DFT results

formula & space group & functional & volume [A^3/atom] \\
\hline
Na3V4O8 & Pmm2, #25 & r²SCAN & 10.9 \\
LaPtAu & Pmma, #51 & r2SCAN+rVV10 & 23.0 \\